substitutional Bi on the Ni site in amorphous Ni50Ta50, mean over sites; RPBE on r2SCAN geometries (remark: the same calculation in r2SCAN missed its lab check; a learned potential made the glass; some hops end in hardly any well; only 1 site gave a value; sites were chosen for an easy hop of the host's atom); activation energy of the vacancy hop relative to Ni's own (barrier difference less binding) -0.10 eV